Calculated properties

Cd3ZnSSe3 (Cm), (010) surface, 6.2 Å film; DFT-PBEsol; ionization energy: 5.88 eV
In2Al2PAs3 (R3m, #160), neutral point defect P_{Al} (next to 1 As and 3 P), 32-atom cell, from the pure elements; DFT-PBEsol; formation energy: 2.41 eV
Ga3NPAs (Cm, #8); DFT-PBEsol; density of states within about 0.2 eV of the Fermi level: 0.017 states/eV per atom
TaNb2N3 (P-6m2, #187), neutral point defect V_{Ta}, 24-atom cell, from the pure elements; MACE-MPA-0 (machine-learned potential); formation energy: 2.44 eV
AuCuSn2 (10-10) (P-3m1, #164), 7.3 Å film; PET-OMat-S (machine-learned potential); surface energy: 0.60 J/m²
SrCaAsI (Pmm2, #25), under +1% of biaxial strain in the (001) plane (on the ordered crystal's own axes); mBJ; computed widest gap near the Fermi level: 1.742 eV; computed gap between filled and empty levels: 1.742 eV
VTaC2 (R-3m), (11-20) surface, 7.7 Å film; DFT-PBE; surface energy: 3.21 J/m²
In4Ga2Se5S (Cm, #8), two-dimensional (2D) nanosheet, 2 layers; r2SCAN+D4; electron effective mass: 0.18 electron masses
Zn2C (P42/mnm), (001) surface, 8.2 Å film; DFT-PBEsol; density of states within about 0.2 eV of the Fermi level: 0.225 states/eV per atom
Sr2NiMoO6 (I4/m), (100) surface, 11.1 Å film; DFT-PBE (remark: not the ground state); surface energy: 0.89 J/m²
GaAlBi2 (P1, #1), point defect Sb_{Bi} (site 6 of 6), 1 in 12; PBE+D3(BJ) (remark: doubtful: it includes the strain energy of another functional's geometry); substitution energy: -0.43 eV
ScVSi4 (110) (F222, #22), 6.3 Å film; DFT-PBE; density of states within about 0.2 eV of the Fermi level: 0.487 states/eV per atom
WRuO4 (010) (Cmmm, #65), 3.4 Å film; DFT-PBEsol; work function: 5.82 eV
Nb2CAs MAX phase, neutral point defect V_{Nb}, 32-atom cell, from the pure elements; AM05 (remark: doubtful: it includes the strain energy of another functional's geometry); formation energy: 3.69 eV
cubic Mg2Si, neutral point defect V_{Si}, 24-atom cell; DFT-r2SCAN (remark: doubtful: the moment doesn't fit the electron count, so bands are partly filled on this k-mesh); net spin moment of the cell: 0.813 μB; largest spin moment on one atom: 0.014 μB
Ga3Al9O16N2 (P1, #1), far pair; r2SCAN+D3(BJ) (remark: doubtful: it includes the strain energy of another functional's geometry); interaction energy of the pair (negative for attraction): 0.069 eV